First-principles data

According to rev-vdW-DF2, Rh(CH2CHCH2)(CO)2 adsorbed on the Al/Rh-terminated RhAl(110) surface (remark: this method missed its lab check on binding energies) has an adsorption free energy in the harmonic approximation at 200 °C and 10 Pa of -1.49 eV, an adsorption free energy in the harmonic approximation at 300 °C and 10 Pa of -1.19 eV and an adsorption free energy in the harmonic approximation at 400 °C and 10 Pa of -0.90 eV.
At the r²SCAN level, a peroxo species hosting self-trapped holes (charge state +2) in amorphous In-Ga-Zn-O (cation composition 3:1:2) (Fermi level at the conduction band minimum, against the perfect film) (remark: a learned potential made the glass; not checked against measurements, and a related check on crystals missed) shows a standard deviation over sites at the top of the valence band of the formation energy (charge +2) of 0.33 eV.
At the r²SCAN+rVV10 level, tetragonal (P42/nmc) Hf0.5Zr0.5O2 with Lu on 3.12% of the cation sites and Ta on 3.12% of the cation sites (stress-free, one quasi-random Hf15Zr15LuTaO64 cell) shows an average Bader charge of Lu of 2.23 e, an average Bader charge of Hf of 2.74 e, an average Bader charge of Zr of 2.70 e, an average Bader charge of Ta of 3.01 e and an average Bader charge of O of -1.36 e.
According to RPBE + Boltzmann transport with electron-phonon scattering, Heusler Rh2CuSn (Fm-3m) (remark: the same calculation in r2SCAN missed its lab check on Hall coefficients for a constant mean free path) has an ordinary R_H at 295 K (low-field limit, negative if electron-like) of 3.33 ×10⁻¹⁰ m³/C and a phonon-limited Hall mobility μ_H at 295 K of 61 cm²/(V s).
According to scalar-relativistic MP2, an isolated pair of neutral I and Ta atoms (lowest electronic state found, relative to the separate atoms) (remark: not checked against measurements; lacks spin-orbit coupling, which matters here) has a potential energy of interaction with the atoms 1.1 Å apart of 196.2 eV, a potential energy of interaction with the atoms 1.2 Å apart of 129.6 eV, a potential energy of interaction with the atoms 1.3 Å apart of 86.88 eV, a potential energy of interaction with the atoms 1.4 Å apart of 58.71 eV, a potential energy of interaction with the atoms 1.5 Å apart of 38.47 eV and a potential energy of interaction with the atoms 1.6 Å apart of 24.50 eV.
According to PW6B95-D3(BJ)//ωB97X-D3(BJ), ScCl3 + SiH4 → Sc(SiH3)Cl2 + HCl (silylation, gas phase) (remark: not checked against measurements; the saddle lies below the separated products) has a H(TS) − H(separated reactants) at 298 K on the singlet (S = 0) surface of 153.0 kJ/mol.
At the r²SCAN level, wz-AlN with a cation-site Sc concentration of 25% ((0001) film, equibiaxial strain 0%, one SQS realization (Al36Sc12N48), single polarization domain) (remark: not checked against measurements) shows an effective piezoelectric coefficient d33,f of a clamped film along the film normal of 8.67 pm/V.
At the HSE level, Na_i in h-boron nitride (P63/mmc) (remark: a lower state may be missing; this method missed its lab check on levels) shows an emission linewidth at room temperature for hole capture by the 0 charge state of 0.67 eV.
At the LAK on r²SCAN geometries level, an In atom (neighbours O at 2.09, 2.12, 2.16, 2.23 and 2.24 Å; nearest metal Ga at 3.16 Å; 4.3 Å from the defect) at an O vacancy (charge +1; the missing O was bonded to 1 In and 2 Ga; nearest metals Ga at 1.8 Å, Ga at 2.1 Å, In at 2.3 Å, In at 3.1 Å and In at 3.5 Å) in amorphous In-Ga-O with In:Ga = 2:1 (remark: a learned potential made the glass; it may ionize in a larger cell; this form is never the stable one in HSE06) shows a N_s↑ − N_s↓ in the atom's PAW sphere of 0.003 electrons, an α minus β p-electron population in the atom's PAW sphere of 0.000 electrons and a local d spin magnetization in the PAW sphere of 0.000 electrons.
At the transition-state theory on optB88-vdW//r²SCAN+rVV10 level, the reaction O-H* + AlMe3 → O-AlMe2* + CH4 (AlMe3 = trimethylaluminium) at a full inhibitor layer of acetic acid (bound by AcOH + OH* → C2H3O2* + H2O; 5.4 per nm²) on a-Al2O3 with a surface OH coverage of 7.2 per nm² (A = 1.11 nm², P = 10 Pa) (remark: not checked against measurements; from a constrained structure, not a true saddle; one patch of a glass that a learned potential made; the reference layer relaxed to a lower form; the slab has a lower form; with estimated vibrations) shows an activation energy for reaction out of the adsorbed state from the Arrhenius equation at 250 °C of 1.27 eV, a log k (base 10, k in s⁻¹) for the surface reaction from the adsorbed state at 250 °C of 0.8, a common logarithm of the rate coefficient for the reverse process (per second) at 250 °C of 9.1 and a log10 of the reaction probability at 250 °C of -5.9.
At the r²SCAN + Kubo-Greenwood on PBEsol geometries level, randomly placed C atoms on Si sites in NiSi (Pnma) (12.0 per 100 lattice sites, or 24% of the Si sites, atoms at rest, averaged over directions) (remark: not checked against measurements; many defects may have changed form on relaxing; not fully relaxed) shows a ρ_0 of 116 μΩ·cm and a residual resistivity per unit defect concentration of 9.7 μΩ cm per % of sites.
According to ωB97M-V//ωB97X-D3(BJ), the gas-phase ion-pair formation e⁻ + C2F5CH2OH → CF3CF2CH2O⁺ (rearranged) + H⁻ + e⁻ (parent molecule: 2,2,3,3,3-pentafluoro-1-propanol) (remark: not checked against measurements) has a thermodynamic threshold energy at 0 K of 11.47 eV.